DFT results

Crystal & Symmetry & Case & Method & Density of states within about 0.4 eV of the Fermi level [states/eV per atom] \\
\hline
HfNb$_3$O$_8$ & R$\bar{3}$m & N-on-O substitution (NO) (site 1 of 4), 12.5% N doping & DFT-HSE06 & 0.589 \\